Compound  Symmetry  Case  Functional  Remark  Result
fcc copper  -  neutral H in an interstitial position, 27-atom cell  r2SCAN  -  D(E) averaged from about 0.4 eV below to about 0.4 eV above EF 0.275 states/eV per atom
Fe2Co3Ni3  Pmmm  -  WC  -  D(E) averaged from about 0.4 eV below to about 0.4 eV above EF 0.906 states/eV per atom; near-EF spin polarization -48.74 %; largest local spin magnetic moment μ_spin 2.727 μB
PbSi2Ge3  Cm  Al atom occupying a Si lattice site (site 2 of 4), 25% Al  r2SCAN  -  D(E) averaged from about 0.4 eV below to about 0.4 eV above EF 0.174 states/eV per atom
Zr2Ni  I4/mcm  Cu atom occupying a Ni lattice site, under +1.2% of biaxial strain in the (001) plane, 25% Cu  PBE+SOC  -  D(E) averaged from about 0.4 eV below to about 0.4 eV above EF 1.074 states/eV per atom
ZrMoSe2Te2  P3m1  As atom occupying a Se lattice site (next to 3 Zr), 1 in 8  rev-vdW-DF2  -  D(E) averaged from about 0.4 eV below to about 0.4 eV above EF 0.417 states/eV per atom
Mg6AuAg  P4/mmm  -  r2SCAN  -  D(E) averaged from about 0.4 eV below to about 0.4 eV above EF 0.314 states/eV per atom
HfNbSnS6  P3m1  -  PBE+D3(BJ)  -  D(E) averaged from about 0.4 eV below to about 0.4 eV above EF 0.245 states/eV per atom
Bi3Sb  Fm-3m  -  revPBE  doubtful  D(E) averaged from about 0.4 eV below to about 0.4 eV above EF 0.607 states/eV per atom
WMo2ReSe8  Pmm2  -  r2SCAN+rVV10  -  D(E) averaged from about 0.4 eV below to about 0.4 eV above EF 0.216 states/eV per atom
Al4Zr2C5  R-3m  Cd atom occupying an Al lattice site (site 2 of 2), 25% Cd  PBEsol  -  D(E) averaged from about 0.4 eV below to about 0.4 eV above EF 0.325 states/eV per atom
carborundum  P2_1  -  PBEsol  -  D(E) averaged from about 0.4 eV below to about 0.4 eV above EF 0.163 states/eV per atom
beta-strontium disilicide  I4_1/amd  -  rSCAN  -  D(E) averaged from about 0.4 eV below to about 0.4 eV above EF 0.285 states/eV per atom
TaSiCSn  Pmm2  -  vdW-DF-C09  -  D(E) averaged from about 0.4 eV below to about 0.4 eV above EF 0.481 states/eV per atom
lacunar spinel GaNb4Se8  -  neutral Se vacancy (4-fold site), 26-atom cell  PBE  doubtful  D(E) averaged from about 0.4 eV below to about 0.4 eV above EF 0.427 states/eV per atom
Ag4B3C  P-6m2  -  r2SCAN  -  D(E) averaged from about 0.4 eV below to about 0.4 eV above EF 0.230 states/eV per atom
indium monobismuthide  P4/nmm  Sn atom occupying a Bi lattice site, under +0.5% of biaxial strain in the (001) plane, 6.25% Sn  PBE  -  D(E) averaged from about 0.4 eV below to about 0.4 eV above EF 0.407 states/eV per atom
Cd2Al5  I4/mmm  Ag substituting for Cd, 1 in 10  LDA  -  D(E) averaged from about 0.4 eV below to about 0.4 eV above EF 0.377 states/eV per atom
GST-124  R-3m  Au atom occupying a Ge lattice site, 1 in 4  PBE  -  D(E) averaged from about 0.4 eV below to about 0.4 eV above EF 0.463 states/eV per atom
TaNbC2  P-6m2  neutral Ta interstitial, 32-atom cell  PBE  -  D(E) averaged from about 0.4 eV below to about 0.4 eV above EF 0.384 states/eV per atom
AlCu  P4/mmm  neutral Cu antisite on the Al site, 32-atom cell  PBEsol  -  D(E) averaged from about 0.4 eV below to about 0.4 eV above EF 0.271 states/eV per atom
titanium(III) nitride  I4/mmm  under +3% of biaxial strain in the (001) plane  LDA  -  D(E) averaged from about 0.4 eV below to about 0.4 eV above EF 0.448 states/eV per atom
SmMn2Si2  I4/mmm  -  r2SCAN  doubtful  D(E) averaged from about 0.4 eV below to about 0.4 eV above EF 1.060 states/eV per atom; near-EF spin polarization 28.50 %
WVC2  Pmm2  -  optB86b-vdW  -  D(E) averaged from about 0.4 eV below to about 0.4 eV above EF 0.679 states/eV per atom
MoRu3  P63/mmc  -  r2SCAN  -  D(E) averaged from about 0.4 eV below to about 0.4 eV above EF 0.938 states/eV per atom